We ran TM on a neutral Au vacancy (V_Au) in Ti4AuC2Sb (P-6m2) (relative to the pure elements, supercell of 32 atoms) (remark: doubtful: it includes the strain energy of another functional's geometry) and found that its defect formation enthalpy ΔH_f is 2.0 eV.
When As substituting for S (next to 1 In, 2 Mg and 1 Sc) in MgScInS4 (Imma) (1 in 16) is calculated with DFT (r2SCAN), the total spin magnetic moment of the cell is 1 μ_B and the maximum spin magnetic moment on a single atom is 0.435 μ_B.
We ran hybrid DFT (HSE06) on the (110) surface plane of Pb7S2Se2Te3 (P-1) (8.5-Å-thick slab) and found that its calculated min. direct gap is 1.432 eV.
When Mg2Pd6B (Fm-3m) is calculated with PET-OMat-S (machine-learned potential), the Hill-averaged shear modulus G_H is 53.71 GPa, the Young's modulus (Voigt–Reuss–Hill average) is 142.5 GPa, the stiffness matrix element C11 is 194.9 GPa, the stiffness matrix element C12 is 108.3 GPa, the stiffness matrix element C44 is 62.00 GPa and the maximum phonon frequency at Γ (simulation cell) is 564.9 cm⁻¹.
When neutral O at an interstitial site (O_i) in MgLaScIn (F-43m) (relative to the pure elements, supercell of 32 atoms) is calculated with MACE-MPA-0 (machine-learned potential), the defect formation enthalpy ΔH_f is -4.5 eV.
When Hf4IrAs (P4/mcc) is calculated with DFT-PBEsol, the bulk modulus B is 150 GPa.
When the (110) surface plane of NbV2Mo (P4/mmm) (8.7-Å-thick slab) is calculated with MS-B86bl, the density of states within about 0.2 eV of the Fermi energy is 1.169 states/eV per atom.
We ran DFT (r2SCAN) on InAl3SbAs3 (P1) and found that its volume per atom is 26 Å³ per atom.
We ran DFT-PBEsol on S at the Se position (S_Se) (next to 4 Rh) in MnRh5Se8 (I-4m2) (1 in every 16 substituted) and found that its energy of substitution is -0.2 eV.
We ran DFT (r2SCAN) on Ru3Ta3Ni2 (P4mm) and found that its volume per atom is 14 Å³ per atom.
We ran hybrid DFT (HSE06) on Sn at the Ga position (Sn_Ga) (site 5 of 5) in Ga5AlAsSb5 (Pm) (1 in every 20 substituted) (remark: doubtful) and found that its energy of substitution is 0.9 eV.
We ran PET-OMat-S (machine-learned potential) on neutral antisite Fe on the Pt sublattice (Fe_Pt) (next to 2 Fe and 10 Ni) in FePt3Ni8 (P2/m) (relative to the pure elements, supercell of 24 atoms) and found that its defect formation enthalpy ΔH_f is 0.3 eV.
When Ti6BP2 (P-62m) is calculated with HISS, the density of states within about 0.4 eV of the Fermi energy is 0.272 states/eV per atom.
When the (100) surface plane of FeCo4 (I4/m) (9.4-Å-thick slab) is calculated with hybrid DFT (HSE06), the magnetic moment is 2.2 μB per atom.
When ordered Sr0.5Ca0.5N2 (C2) is calculated with PET-MAD-S 1.6 (machine-learned potential), the enthalpy of formation is -0.7 eV/atom.
When a neutral Al vacancy (V_Al) (site 5 of 8) in Al8PAs3Sb4 (Pm) (32-atom supercell) is calculated with HSEsol, the calculated highest occupied to lowest unoccupied eigenvalue gap is 0.000 eV.